First-principles data

Q: What does r²SCAN give for B-doped wurtzite AlN with B on 16.7% of cation sites ((0001) film, equibiaxial strain -2%, one SQS realization, cell contents Al₄₀B₈N₄₈) (remark: the same calculation in r2SCAN+rVV10 missed its lab check; linear only in small strains; functionals disagree widely)?
A: The thickness-extensional coupling factor squared, k_t² is 0.9 %.

Task: estimate the PBEsol ΔSCF on r²SCAN+rVV10 geometries result for a Hf atom (in C9H23HfN2O; bonded to O and 2 N, and to 2 O of the surface) of the adsorbed product of the step O-Hf(NEtMe)3* + iPrOH → O-Hf(NEtMe)2(OiPr)* + HNEtMe (earlier: Hf(NEtMe)4 binds at O-H and loses NEtMe as HNEtMe) on (101) surface of α-cristobalite SiO₂ with a single-silanol density of 4.9 nm⁻² (adsorbate coverage of 0.61 per nm²) (remark: its lab check passed, but had no case like this; its calibration, in a metal, may not carry over; the product may have lower forms; less sure for a transition metal in a compound).
Answer: Hf 4f7/2 binding energy (referenced to the vacuum level of the adsorbate-free surface, calibrated to one measured line) 20.79 eV

Q: What does RPBE//rev-vdW-DF2 give for atomic Co adsorbed on Co(0001) (remark: the same calculation in rev-vdW-DF2 missed its lab check)?
A: The formation energy relative to Co(s) is 0.94 eV.

Q: What does r²SCAN give for an In atom (bonded to 5 O; 3.05 Å from the defect) at an O vacancy holding one H (charge -1; as H on metal; the missing O was bonded to 2 In, 1 Ga and 1 Zn; nearest metals Zn at 2.1 Å, Ga at 2.2 Å, In at 2.6 Å, Ga at 3.2 Å and In at 3.2 Å) in amorphous InGaZnO4 of low density (4.75 g/cm³) (remark: not checked against measurements; a learned potential made the glass; it may ionize in a larger cell; metals trap two of the electrons, and in HSE06 such forms are almost never as stable as charge +1; includes a lasting rearrangement of the glass; without the cell's charged background, about 0.2 eV higher per unit of positive charge; with the core hole its sign may differ)?
A: The ΔEB(In 1s, initial state) with respect to the pristine-film In average is -0.52 eV and the change in the atom's initial-state In 1s binding energy on introducing the defect is -0.07 eV.

Task: estimate the HSE06 (partly with r²SCAN force constants) + T-matrix and Boltzmann transport result for Cr_Si in 3C-silicon carbide (1E20 defects/cc, defect charge +2, free-carrier scattering off) (remark: the same calculation in r2SCAN missed its lab check on dopants that give free carriers; the defect's scattering is probably a little low; may not be converged in the phonon mesh; from a small supercell, whose images affect the defect strongly).
Answer: lattice contribution to the thermal conductivity at 200 K 449 W/(m K), lattice contribution to the thermal conductivity at 400 K 221 W/(m K) and lattice contribution to the thermal conductivity at 600 K 153 W/(m K)

Task: estimate the ωB97M-V/C-PCM//B3LYP-D4 result for the aqueous cleavage of the Si-Si bond of SiH3-SiH3 (a cluster model of silicon) by F⁻ with NH4⁺ (3 further explicit waters, etchant at 1 mol/L, its parts already together, a second alternative to the lowest path found, associative path) (remark: this method missed its lab check).
Answer: Gibbs energy of activation at 25 °C taken as the largest increase from the reactants or any preceding minimum 98.6 kJ/mol

Q: What does r²SCAN ΔSCF give for an O atom (bonded to 1 Al at 1.87 Å and 2 Hf at 2.10 to 2.11 Å; bonded to the added Al; 2.0 Å into the amorphous HfO2 from the electrode's outer plane) at Al on Ti's site (in the electrode's outer plane) in a stack of non-crystalline HfO₂ confined between the (001) faces of two Ti₃AlC electrodes (remark: atoms' shifts narrowly missed their lab check; one small model of the interface; the stack's own moments are left out)?
A: The O 1s BE shift vs. the same atom without the defect is 0.16 eV.

Q: What does BEEF-vdW + harmonic transition-state theory on rescaled rev-vdW-DF2 geometries and vibrations give for inward migration of atomic hydrogen at the (111) surface of rhodium (the most weakly bound atom of an adsorbed layer of 14.2 H atoms/nm² (8 per cell), with the others left on the surface, from its most stable site on the surface to that up to 2.15 Å deep, no tunneling) (remark: not checked against measurements)?
A: The log₁₀ k (T = 200 °C, k in s⁻¹) is 4.6, the log₁₀ k (T = 300 °C, k in s⁻¹) is 6.1 and the log₁₀ k (T = 400 °C, k in s⁻¹) is 7.1.

Task: estimate the r²SCAN+rVV10 result for one Sn atom on free-standing monolayer GaSe with one Se vacancy in the upper face (remark: not checked against measurements; may not be converged; a trap on the path costs more to leave; from below, a trap on the path costs more to leave; assumes that the spin changes freely).
Answer: activation energy for passing through the sheet from above, starting from the landing site 2.42 eV and penetration barrier from below, relative to the landing site 0.83 eV

Task: estimate the optB88-vdW//r²SCAN+rVV10 result for the reaction O-H* + Hf(MeCp)2Me(OMe) → O-Hf(MeCp)2(OMe)* + CH4 (Hf(MeCp)2Me(OMe) = methoxo(methyl)bis(methylcyclopentadienyl)hafnium) on hydroxylated m-ZrO₂(1̄11) with 4.5 bridging OH/nm² (1.33 nm² supercell) (remark: r2SCAN+rVV10 missed its lab check on barriers; includes a rearrangement of the surface; other bonds change too).
Answer: ETS − EIS, with the adsorbed state as initial state (IS) 0.65 eV

Task: estimate the r²SCAN+rVV10 on rev-vdW-DF2 geometries result for an ordered monolayer of the phosphonic acid C4H11O3P (R-PO(OH)2 → RPO3H* + H*, R = butyl, H* on a surface anion) on bare anatase TiO2(101) (3.45 molecules per nm², 2 per cell) (remark: not checked against measurements).
Answer: energy change per molecule on reaction of the gas with the uncoated surface (negative if energy is released) -2.65 eV

Q: What does rev-vdW-DF2 give for the band of the Hf-O stretch of OH bonded to two Hf (mixed with the skeletal bend at Hf bonded to three Cl and three O; one mode per cell) at the reacting site after the step O-H* + HfCl4 → O-HfCl3* + HCl on hydroxylated (1̄11) face of monoclinic-phase HfO₂ with singly coordinated OH at 2.3 nm⁻² and bridging OH at 2.3 nm⁻² (cell area 1.3 nm²) (remark: such values missed their lab check in r2SCAN+rVV10; the product may have lower forms; less sure, as it couples to atoms that were held)?
A: The harmonic wavenumber is 421 cm⁻¹.

Q: What does B2GP-PLYP-D3(BJ)//ωB97X-D3(BJ) give for dissociative electron capture by gaseous GeF₃Br to give GeF₃⁻ and atomic bromine (remark: not checked against measurements)?
A: The thermochemical reaction threshold ΔE(0 K) is -0.34 eV.

Q: What does r²SCAN+rVV10//rev-vdW-DF2 give for the dissociation of adsorbed Mo(NH₂)I₄ into adsorbed Mo(NH₂)I₃ and I on Mo/N-terminated β-Mo₂N(001) (remark: the same calculation in rev-vdW-DF2 missed its lab check; may include the slab's own magnetism; no saddle, as the path falls straight to the products; the top lies below the separated reactants or products)?
A: The activation energy along the proposed path, from the adsorbed reactant is -0.20 eV.

Q: What does RPBE + transition-state theory with r²SCAN vibrations give for the Ca adatom on Al-terminated I4/mmm Al4Ca(101) (ideal cut, lowest-energy termination) (remark: the same calculation in r2SCAN missed its lab check on pure metals' adatoms; a lower path may exist; this ideal face wouldn't be stable in equilibrium)?
A: The log₁₀(D∥ / cm² s⁻¹) of the defect at 300 °C, parallel to [010] is -13.4.

Q: What does r²SCAN with HSE06 band edges give for C_O in β-gallium oxide in C2/m, No. 12 (4i Wyckoff site, 3 Ga neighbours, mean distance 1.87 Å, most favourable growth conditions, Δμ_C = 0 eV and Δμ_O = -3.37 eV relative to the elemental phases) (remark: an unsure finite-size correction; not checked against measurements)?
A: The defect formation energy at the valence band maximum (q = +4) is -3.82 eV.